Simulation summary

vdW-DF-cx predicts that Mg7Sn intermetallic [I4/mmm] has an electronic density of states near the Fermi level (within about 0.2 eV) of 0.370 states/eV per atom.
HSEsol predicts that Ti2Nb3N5 [C2/m] has an electronic density of states near the Fermi level (within about 0.2 eV) of 0.345 states/eV per atom.
N12 predicts that the (010) surface of In2Al [Fddd] (9.7 Å film) (remark: doubtful) has an electronic density of states near the Fermi level (within about 0.2 eV) of 0.411 states/eV per atom.
HSE06 hybrid DFT predicts that a (110)-oriented surface of VPd intermetallic [P4/mmm] (9.4 Å film) has an electronic density of states near the Fermi level (within about 0.2 eV) of 0.829 states/eV per atom.
DFT-LDA gives the (100) surface of VGeSb [P4/nmm] (5.4 Å film) (remark: doubtful: the run may have ended in a false, metastable or unconverged electronic or spin state) an electronic density of states near the Fermi level (within about 0.2 eV) of 1.345 states/eV per atom and a maximum local spin moment of 0.000 Bohr magnetons.
DFT-LDA gives the (100) surface of Pd8AuSn2 [C2/m] (13.3 Å film) an electronic density of states near the Fermi level (within about 0.2 eV) of 0.522 states/eV per atom.
DFT (PBEsol) gives Rh3Sn4 intermetallic [R-3m] an electronic density of states near the Fermi level (within about 0.2 eV) of 0.438 states/eV per atom.
r2SCAN meta-GGA predicts that a (11-20)-oriented surface of CaRuGa2 intermetallic [R-3m] (4.2 Å film) has an electronic density of states near the Fermi level (within about 0.2 eV) of 0.645 states/eV per atom.
BLYP predicts that the strontium silver zinc silicide SrAgZnSi2 [I-4m2] has an electronic density of states near the Fermi level (within about 0.2 eV) of 0.240 states/eV per atom.
MS-B86bl predicts that a (11-20)-oriented surface of tantalum nickel silicide TaNiSi [R-3m] (7.7 Å film) has an electronic density of states near the Fermi level (within about 0.2 eV) of 0.734 states/eV per atom.
HSE06 hybrid DFT gives a (100)-oriented surface of MnFe3PtNi3 intermetallic [Imm2] (8.9 Å film) an electronic density of states near the Fermi level (within about 0.2 eV) of 0.279 states/eV per atom, a spin polarisation of the electronic states near the Fermi level of -14.89 % and a maximum local spin moment of 4.389 Bohr magnetons.
r2SCAN meta-GGA predicts that a (110)-oriented surface of scandium telluride Sc3Te4 [C2/m] (3.9 Å film) has an electronic density of states near the Fermi level (within about 0.2 eV) of 1.117 states/eV per atom.
r2SCAN meta-GGA predicts that a (001)-oriented surface of magnesium copper phosphide MgCu4P2 [P4_2/mnm] (3.7 Å film) has an electronic density of states near the Fermi level (within about 0.2 eV) of 0.168 states/eV per atom.
DFT (PBEsol) gives a (100)-oriented surface of As2STi5 [Pbam] (10.2 Å film) an electronic density of states near the Fermi level (within about 0.2 eV) of 1.034 states/eV per atom.
DFT (PBEsol) predicts that Mn2Ni4Zn3 intermetallic [C2/m] has an electronic density of states near the Fermi level (within about 0.2 eV) of 0.520 states/eV per atom, a spin polarisation of the electronic states near the Fermi level of 7.61 %, a Voigt–Reuss–Hill shear modulus of 64.84 GPa, a Young's modulus (Voigt–Reuss–Hill average) of 172.0 GPa, a maximum local spin moment of 3.131 Bohr magnetons and a Poisson's ratio (Hill) of 0.327.
DFT (PBEsol) gives a (110)-oriented surface of CoCuAl2 intermetallic [Fm-3m] (10.2 Å film) an electronic density of states near the Fermi level (within about 0.2 eV) of 0.611 states/eV per atom.
r2SCAN meta-GGA predicts that the lanthanum platinum germanide La3Pt4Ge2 [C2/m] has an electronic density of states near the Fermi level (within about 0.2 eV) of 0.593 states/eV per atom.
SG4 gives a (010)-oriented film of La5RuSn2 intermetallic (about 12 Å thick (on the ordered crystal's own axes), with Y for the outermost La) an electronic density of states near the Fermi level (within about 0.2 eV) of 0.999 states/eV per atom.
r2SCAN+D3(BJ) predicts that a (10-10)-oriented surface of Y2Pt4InGa intermetallic [P-3m1] (3.8 Å film) (remark: doubtful) has an electronic density of states near the Fermi level (within about 0.2 eV) of 0.553 states/eV per atom.
HSE06 hybrid DFT gives a (110)-oriented surface of lanthanum rhodium palladium germanide La2RhPdGe4 [Amm2] (6.2 Å film) an electronic density of states near the Fermi level (within about 0.2 eV) of 0.330 states/eV per atom.
r2SCAN meta-GGA predicts that a (001)-oriented surface of PtAu5Cu6 intermetallic [Immm] (17.7 Å film) has an electronic density of states near the Fermi level (within about 0.2 eV) of 0.267 states/eV per atom.
HSE06 hybrid DFT gives a (11-20)-oriented surface of lanthanum bismuth sulfide La2BiS [R-3m] (10.9 Å film) an electronic density of states near the Fermi level (within about 0.2 eV) of 0.361 states/eV per atom.
HSE06 hybrid DFT gives the (110) surface of Ta8Ni [I4/mmm] (13.5 Å film) an electronic density of states near the Fermi level (within about 0.2 eV) of 0.853 states/eV per atom.
r2SCAN meta-GGA gives the (110) surface of Y2RuNi [P4/mmm] (4.7 Å film) (remark: doubtful) an electronic density of states near the Fermi level (within about 0.2 eV) of 0.712 states/eV per atom.
DFT-LDA predicts that a (010)-oriented surface of TiRu3Al2 intermetallic [Cmmm] (19.0 Å film) has an electronic density of states near the Fermi level (within about 0.2 eV) of 0.754 states/eV per atom.
SG4 predicts that a (100)-oriented surface of TaNi2Al5 intermetallic [I4/mmm] (3.9 Å film) has an electronic density of states near the Fermi level (within about 0.2 eV) of 0.525 states/eV per atom.
DFT-LDA gives the (110) surface of Pd7Al3 [C2/m] (15.4 Å film) an electronic density of states near the Fermi level (within about 0.2 eV) of 0.343 states/eV per atom.
r2SCAN meta-GGA gives a (100)-oriented surface of AsLaPdRhSb [P4/nmm] (17.9 Å film) an electronic density of states near the Fermi level (within about 0.2 eV) of 0.508 states/eV per atom.
WC gives a (110)-oriented surface of L10 PtV (13.2 Å film) an electronic density of states near the Fermi level (within about 0.2 eV) of 1.000 states/eV per atom.
DFT-LDA predicts that ZrNi2Sn intermetallic [P6_3/mmc] has an electronic density of states near the Fermi level (within about 0.2 eV) of 0.702 states/eV per atom.
DFT (PBEsol) predicts that a (100)-oriented surface of BCCuY [P4/nmm] (8.9 Å film) has an electronic density of states near the Fermi level (within about 0.2 eV) of 0.349 states/eV per atom.
r2SCAN-L predicts that the yttrium scandium antimonide YSc2Sb3 [I4/mmm] has an electronic density of states near the Fermi level (within about 0.2 eV) of 0.137 states/eV per atom.